magnesium and molybdenum co-doped ZrO2, monoclinic P21/c polymorph, 6.25% and 6.25% of cation sites respectively, stress-free, one quasi-random Zr28Mg2Mo2O64 cell
functional: r²SCAN+rVV10
remark: not checked against measurements
average high-frequency dielectric constant ε∞: 5.06

tetragonal (P42/nmc) HfO2 with Se on 1.56% of the anion sites, stress-free, Hf32O63Se cell
functional: DFT-LDA
remark: not checked against measurements; the tetragonal cell is distorted, and is tetragonal only on average; the cell is held, and may deform if free
average high-frequency dielectric constant ε∞: 5.23

t-phase Hf0.5Zr0.5O2 (space group P42/nmc) with 9.38 cation% Ga and 9.38 cation% P, stress-free, one quasi-random Hf13Zr13Ga3P3O64 cell
functional: HSE06 hybrid DFT
remark: not checked against measurements; the tetragonal cell is distorted, and is tetragonal only on average
average high-frequency dielectric constant ε∞: 4.32

monoclinic P21/c HfO2 with 18.8% cation-site Tb doping and 4.69% of O sites vacant for charge compensation, stress-free, one quasi-random Hf26Tb6O61 cell
functional: r2SCAN meta-GGA
remark: not checked against measurements
average high-frequency dielectric constant ε∞: 4.39

Sc/W co-substituted Pca2₁ ZrO2 (Sc on 12.5% of cation sites, W on 6.25% of cation sites), stress-free, one quasi-random Zr26Sc4W2O64 cell
functional: DFT-LDA
remark: not checked against measurements
average high-frequency dielectric constant ε∞: 5.62

t-phase ZrO2 (space group P42/nmc) with 6.25 cation% Sc and 3.12 cation% W, stress-free, one quasi-random Zr29Sc2WO64 cell
functional: r2SCAN meta-GGA
remark: not checked against measurements; the cell is held, and may deform if free
average high-frequency dielectric constant ε∞: 5.06

barium and tungsten co-doped HfO2, monoclinic P21/c polymorph, 3.12% and 3.12% of cation sites respectively, stress-free, one quasi-random Hf30BaWO64 cell
functional: DFT (PBEsol)
remark: not checked against measurements
average high-frequency dielectric constant ε∞: 5.07

Gd/F co-substituted tetragonal HfO2 of space group P42/nmc, with Gd on 12.5% of cation sites and F on 6.25% of anion sites, stress-free, one quasi-random Hf28Gd4O60F4 cell
functional: r2SCAN meta-GGA
remark: not checked against measurements; the tetragonal cell is distorted, and is tetragonal only on average
average high-frequency dielectric constant ε∞: 4.53

Hf0.5Zr0.5O2 in the tetragonal P42/nmc structure with Na replacing 6.25% of the cations, charge-balanced by vacancies on 4.69% of the O sites, stress-free, one quasi-random Hf15Zr15Na2O61 cell
functional: r²SCAN+rVV10
remark: not checked against measurements; the tetragonal cell is distorted, and is tetragonal only on average
average high-frequency dielectric constant ε∞: 4.75

polar o-HfO2 with 6.25% of the cations replaced by La, placed by filling adjacent cation planes normal to its b axis in turn, and 1.56% of the O sites vacant for compensation, stress-free, Hf30La2O63 cell
functional: r²SCAN+rVV10
remark: not checked against measurements
average high-frequency dielectric constant ε∞: 4.71

polar orthorhombic (Pca21) ZrO2 with Y on 6.25% of the cation sites and W on 3.12% of the cation sites, stress-free, one quasi-random Zr29Y2WO64 cell
functional: r²SCAN+rVV10
remark: not checked against measurements
average high-frequency dielectric constant ε∞: 5.06

yttrium and tungsten co-doped HfO2, monoclinic P21/c polymorph, 12.5% and 6.25% of cation sites respectively, stress-free, one quasi-random Hf26Y4W2O64 cell
functional: HSE06 hybrid DFT
remark: not checked against measurements
average high-frequency dielectric constant ε∞: 4.31

La- and H-doped o-HfO2 (Pca2₁), La on 6.25% of cation sites and H on 3.12% of anion sites, stress-free, one quasi-random Hf30La2O62H2 cell
functional: r²SCAN+rVV10
remark: not checked against measurements
average high-frequency dielectric constant ε∞: 4.74

Hf0.5Zr0.5O2 in the tetragonal P42/nmc structure with Ag replacing 6.25% of the cations, charge-balanced by vacancies on 4.69% of the O sites, stress-free, one quasi-random Hf15Zr15Ag2O61 cell
functional: DFT (PBEsol)
remark: not checked against measurements; the tetragonal cell is distorted, and is tetragonal only on average
average high-frequency dielectric constant ε∞: 5.29

monoclinic (P21/c) HfO2 with Ca on 6.25% of the cation sites and Nb on 12.5% of the cation sites, stress-free, one quasi-random Hf26Nb4Ca2O64 cell
functional: DFT-LDA
remark: not checked against measurements
average high-frequency dielectric constant ε∞: 5.17

ZrO2:Al,H (P21/c monoclinic) with 3.12% cation-site Al and 1.56% anion-site H, stress-free, one quasi-random Zr31AlO63H cell
functional: DFT-LDA
remark: not checked against measurements
average high-frequency dielectric constant ε∞: 5.25

Y/V co-substituted Pca2₁ HfO2 (Y on 6.25% of cation sites, V on 6.25% of cation sites), stress-free, one quasi-random Hf28Y2V2O64 cell
functional: r²SCAN+rVV10
remark: not checked against measurements
average high-frequency dielectric constant ε∞: 4.93

tetragonal (P42/nmc) ZrO2 with La on 3.12% of the cation sites and V on 3.12% of the cation sites, stress-free, one quasi-random Zr30LaVO64 cell
functional: r²SCAN+rVV10
remark: not checked against measurements
average high-frequency dielectric constant ε∞: 5.13

t-phase Hf0.5Zr0.5O2 (space group P42/nmc) with 6.25 cation% Zn and 6.25 cation% W, stress-free, one quasi-random Hf14Zr14Zn2W2O64 cell
functional: r2SCAN meta-GGA
remark: not checked against measurements; the tetragonal cell is distorted, and is tetragonal only on average; the cell is held, and may deform if free
average high-frequency dielectric constant ε∞: 4.89

polar Pca2₁ phase of Hf0.75Zr0.25O2 with 6.25 cat.% Al and compensating vacancies on 1.56% of O sites, stress-free, one quasi-random Hf23Zr7Al2O63 cell
functional: HSE06 hybrid DFT
remark: not checked against measurements
average high-frequency dielectric constant ε∞: 4.39

polar orthorhombic (Pca21) ZrO2 with Zn on 6.25% of the cation sites and W on 6.25% of the cation sites, stress-free, one quasi-random Zr28Zn2W2O64 cell
functional: r2SCAN meta-GGA
remark: not checked against measurements
average high-frequency dielectric constant ε∞: 5.12

monoclinic (P21/c) ZrO2 with Si on 3.12% of the cation sites and Sn on 3.12% of the cation sites, stress-free, one quasi-random Zr30SiSnO64 cell
functional: HSE06 hybrid DFT
remark: not checked against measurements
average high-frequency dielectric constant ε∞: 4.45

HfO2:Al,H (P21/c monoclinic) with 3.12% cation-site Al and 1.56% anion-site H, stress-free, one quasi-random Hf31AlO63H cell
functional: r2SCAN meta-GGA
remark: not checked against measurements
average high-frequency dielectric constant ε∞: 4.51

La- and F-doped o-HfO2 (Pca2₁), La on 12.5% of cation sites and F on 6.25% of anion sites, stress-free, one quasi-random Hf28La4O60F4 cell
functional: r²SCAN+rVV10
remark: not checked against measurements
average high-frequency dielectric constant ε∞: 4.57

Ga/V co-substituted Pca2₁ ZrO2 (Ga on 3.12% of cation sites, V on 3.12% of cation sites), stress-free, one quasi-random Zr30GaVO64 cell
functional: r2SCAN meta-GGA
remark: not checked against measurements
average high-frequency dielectric constant ε∞: 5.09

monoclinic (P21/c) Hf0.5Zr0.5O2 with La on 12.5% and Ti on 6.25% of cation sites and compensating vacancies on 3.12% of O sites, stress-free, one quasi-random Hf13Zr13La4Ti2O62 cell
functional: r²SCAN+rVV10
remark: not checked against measurements
average high-frequency dielectric constant ε∞: 4.77

Al/W co-substituted Pca2₁ HfO2 (Al on 6.25% of cation sites, W on 3.12% of cation sites), stress-free, one quasi-random Hf29Al2WO64 cell
functional: r2SCAN meta-GGA
remark: not checked against measurements
average high-frequency dielectric constant ε∞: 4.70

Si/Ce co-substituted Pca2₁ ZrO2 (Si on 3.12% of cation sites, Ce on 3.12% of cation sites), stress-free, one quasi-random Zr30SiCeO64 cell
functional: r²SCAN+rVV10
remark: not checked against measurements
average high-frequency dielectric constant ε∞: 5.07

ZrO2 in the tetragonal P42/nmc structure with Sc replacing 12.5% of the cations, charge-balanced by vacancies on 3.12% of the O sites, clamped to the polar phase's (111) plane at -2% biaxial strain, in its own lowest orientation, one quasi-random Zr28Sc4O62 cell
functional: DFT-LDA
remark: not checked against measurements
average high-frequency dielectric constant ε∞: 5.48

Al- and Cl-doped o-ZrO2 (Pca2₁), Al on 6.25% of cation sites and Cl on 3.12% of anion sites, stress-free, one quasi-random Zr30Al2O62Cl2 cell
functional: DFT (PBEsol)
remark: not checked against measurements
average high-frequency dielectric constant ε∞: 5.41

polar Pca2₁ phase of Hf0.25Zr0.75O2 with 12.5 cat.% Ga and compensating vacancies on 3.12% of O sites, stress-free, one quasi-random Zr21Hf7Ga4O62 cell
functional: DFT (PBEsol)
remark: not checked against measurements; the polar phase is strongly distorted
average high-frequency dielectric constant ε∞: 5.23

t-phase ZrO2 (space group P42/nmc) with 3.12 cation% Ge and 3.12 cation% Sn, stress-free, one quasi-random Zr30GeSnO64 cell
functional: DFT (PBEsol)
remark: not checked against measurements
average high-frequency dielectric constant ε∞: 5.53